Computed values

ZrTaC2 (P4/mmm), (110) surface, 9.2 Å film | PW91 | work function φ: 3.5 eV
orthorhombic PtSi(001) surface, 8.9 Å thick | DFT-PBEsol | electronic density of states near the Fermi level (within about 0.2 eV): 0.433 states/eV per atom
PbMnI4 (R-3m, #166), Br(I) defect (next to 3 Mn), 1 in every 16 substituted | DFT (LDA) | calculated largest energy gap near the Fermi level: 1.341 eV | calculated HOMO-LUMO gap: 1.341 eV
MoN (P3m1, #156), v(Mo)^{0} defect, 36 atoms per supercell | DFT-PBEsol | electronic density of states near the Fermi level (within about 0.4 eV): 0.452 states/eV per atom